Calculated properties

We ran DFT (PBEsol) on PdPtF8 (Imm2) (remark: doubtful: the cell and its end members may not have kept one structure) and found that its ΔE_mix vs. I41md PdF₄ and I41md PtF₄ is -10.24 meV atom⁻¹.